1. In6TeO12 in R-3: HSE06 hybrid DFT (remark: or more) minimum same-k energy spacing from the lowest conduction band to the next near the conduction band minimum in HSE06 3 eV
2. SnGe3O8 in Immm: HSE06 hybrid DFT (remark: or more) minimum same-k energy spacing from the lowest conduction band to the next near the conduction band minimum in HSE06 3 eV
3. Ga2GeTe in I-42d, carriers: electrons: HSE06 hybrid DFT minimum same-k energy spacing from the lowest conduction band to the next near the conduction band minimum in HSE06 0.48 eV, minimum vertical separation between the two lowest conduction bands near the CBM (HSE06, up to 5 eV) 0.48 eV
4. ordered In1.5Ga0.5O3 in R-3: HSE06 hybrid DFT (remark: or more) minimum same-k energy spacing from the lowest conduction band to the next near the conduction band minimum in HSE06 3 eV
5. Ga3O7P in R3m: HSE06 hybrid DFT (remark: or more) minimum same-k energy spacing from the lowest conduction band to the next near the conduction band minimum in HSE06 3 eV